Q: What does r2SCAN on HSE06 geometries give for Ti on Hf's site next to interstitial H in HfO2 (Pca21) (charge 0, spin 1/2, about C1 symmetry, nucleus: O with 1 H at 0.97 Å, 1 Ti at 2.15 Å and 2 Hf at 2.25 to 2.29 Å, 2.15 Å from the atom with the most spin) (remark: the electron may be partly the host's own; in a test radical the isotropic part was over 25% off the all-electron value)?
A: The isotropic hyperfine parameter a for ¹⁷O is 0.84 MHz and the ¹⁷O anisotropic HFCC A_aniso (A∥ = A_iso + 2A_aniso) is -1.25 MHz.